DFT results

harmonic transition-state theory on rev-vdW-DF2 predicts that the reaction Ir(C2H4)2(Cp)* → Ir(cyclo[CCHCHCHCH])(C2H4)2* + H* on Ir(111) precovered with 1.2 (Cp) per nm² (A = 1.61 nm²) (remark: this method missed its lab check on clean surfaces' barriers; may be too fast, as any rise to the separated fragments isn't counted) has a 200 °C forward rate constant, log10(k/s⁻¹) of 11.1, a 300 °C forward rate constant, log10(k/s⁻¹) of 11.3 and a 400 °C forward rate constant, log10(k/s⁻¹) of 11.5. harmonic transition-state theory on RPBE//rev-vdW-DF2 gives the reaction HF* + O* → OH* + F* on Rh(100) (remark: a lower minimum lies just before the saddle; the saddle is mainly another motion than the bond's breaking) a base-10 logarithm of the per-site forward rate constant in s⁻¹ at 200 °C and unit coverages of 10.6, a base-10 logarithm of the per-site forward rate constant in s⁻¹ at 300 °C and unit coverages of 10.6 and a base-10 logarithm of the per-site forward rate constant in s⁻¹ at 400 °C and unit coverages of 10.7.